Calculated properties

CsRbHfWO₃(BO₃)₂ [Pna2₁]
functional: r²SCAN
ρ_calc: 5.99 g/cm3
decomposition energy ΔE_d (compound minus competing phases): 72 meV atom⁻¹
cohesion energy: 6.26 eV/atom